Simulation summary

1. AgMg2InS4 [I-42m], Zn replacing In (Zn_In), in the growth that favours it most: r²SCAN with HSE06 band edges (remark: further charges may be stable) defect formation energy at mid-gap 0.54 eV
2. beta-Si3N4 [P63/m], B on Si's site next to Si on N's site: r2SCAN (remark: B_Si–Si_N(0) can rearrange into a lower defect; B_Si–Si_N can rearrange into a lower defect) metastable ε(-1/0) − E_v 3.54 eV
3. Lu2Ru1.75Ti0.25O7 [Fd-3m], chemically disordered alloy: r2SCAN cell volume per atom 11.5 Å^3/atom
4. Ti2Rh [I4/mmm], neutral Ti-site vacancy (V_Ti), Ti-rich: r2SCAN (remark: ends as Rh on Ti's site beside a vacancy of Rh) formation energy before relaxation 3.67 eV, change in net magnetic moment 0.0 Bohr magnetons
5. Pb2Sb2Te5 [P-3m1]: r²SCAN+rVV10 cell volume per atom 33.4 Å^3/atom
6. MgPd2 [Pnma], pair of Mg_Pd and Pd_Mg antisite defects, charge: 0: r2SCAN energy cost of swapping two nearby atoms 0.80 eV
7. NbxZr1−xB2 (x = 0.25) [P6/mmm], chemically disordered alloy: r2SCAN energy of mixing 1.2 meV/atom, interaction parameter Ω 0.019 eV per shared site, theoretical density 6.27 g cm⁻³, relative volume of mixing ΔV_mix/V_Vegard -0.2 %
8. delafossite AgInO2 [R-3m], O vacancy: DD-RSH-CAM (remark: further charges may be stable) ε(+1/+2) − E_v 0.92 eV, E_c − ε(+1/+2) 1.44 eV, ε(0/+1) − E_v 1.60 eV, E_c − ε(0/+1) 0.76 eV
9. Mg2SnSiAs4 [I-4], O replacing As (O_As), in the growth that favours it most: r²SCAN+rVV10 with HSE06 band edges defect formation energy at mid-gap 2.09 eV
10. Ce3Si2S8Br(20-1) surface [C2/c], outermost layer S, subsurface S, S and S: r2SCAN surface energy per unit area 0.38 J/m^2
11. Sr4Ca3Mg(100) surface [P4/mmm], outermost layer Ca2Mg (out of Ca3Mg), subsurface 4 Sr and, on the other side, outermost layer Ca (out of Ca3Mg), subsurface 4 Sr: r2SCAN average surface energy of the two slab faces 0.52 J/m^2, half the trace of the mean surface stress tensor (tensile positive) 0.2 N/m
12. HfS2 [R-3m], Li at an interstitial site (Li_i), in the growth that favours it most: r²SCAN+rVV10 with HSE06 band edges (remark: Its formation energy is below zero at every Fermi level, so either the crystal takes up this defect in bulk, or a competing phase that would limit it isn't listed) defect formation energy of the +1 charge state for E_F at the valence band edge -1.92 eV, defect formation energy of the 0 charge state for E_F at the valence band edge -0.12 eV
13. SrMg2Sb2 [P-3m1], (10-11) surface, ending in Mg over Sb, from the bulk band edges: HSE06 electron affinity 2.52 eV
14. MnGaGe [P4/nmm], single palladium impurity atom: r2SCAN (remark: it replaces Mn) ΔH_sol at saturation 0.53 eV, volume change 0.6 Å³ per solute atom
15. Rb2Mg5As4 [Cmcm], interstitial As (As_i): HSE06 ε(0/+1) − E_v 0.71 eV, E_c − ε(0/+1) 1.40 eV, ε(-1/0) − E_v 1.04 eV, E_c − ε(-1/0) 1.06 eV
16. Hg2PBrCl [C2/m], Se on Cl's site, in equilibrium with the phases into which the crystal would decompose: r²SCAN+rVV10 with HSE06 band edges (remark: further charges may be stable) defect formation energy of the +3 charge state for E_F at the valence band edge -0.15 eV, defect formation energy of the +2 charge state for E_F at the valence band edge 0.24 eV, defect formation energy of the +1 charge state for E_F at the valence band edge 0.51 eV, defect formation energy of the -1 charge state for E_F at the valence band edge 2.11 eV
17. Ca3Ni4Ga4(100) surface [I-43m], outermost layer half a layer of Ca, subsurface 2 Ni: r2SCAN workfunction 2.79 eV
18. Cs2S2O6 [P63mc], (10-10) surface, ending in half a plane of Cs over O, from the bulk band edges: HSE06 electron affinity -0.36 eV
19. MnFeAl2(001) surface [I4/mmm], outermost layer half a layer of Al, subsurface MnFe: r2SCAN workfunction 4.29 eV
20. ZnGeN2(010) surface [P2_1/c], outermost layer ZnGeN2, subsurface ZnGeN2, from the bulk band edges: HSE06 electron affinity 3.59 eV
21. transjordanite (Ni2P), single arsenic impurity atom: r2SCAN (remark: it replaces P) ΔH_sol at saturation 0.35 eV, volume change 4.2 Å³ per solute atom
22. perovskite KNiF3(100) surface, outermost layer KF, subsurface NiF2, from the bulk band edges: r²SCAN+U electron affinity 0.88 eV
23. Na2Sb4O7 [C2/c], Cl on O's site, site 8f at 0.21 0.32 0.04: r²SCAN with HSE06 band edges (remark: further charges may be stable) ε(-1/+1) − E_v 2.62 eV, E_c − ε(-1/+1) 1.42 eV
24. ZrRhSn(11-22) surface [P-62c], outermost layer half a layer of Rh, subsurface ZrRh: r2SCAN workfunction 3.97 eV